First-principles data

When wurtzite SnC is calculated with LDA, the formation enthalpy is 0.81 eV per atom.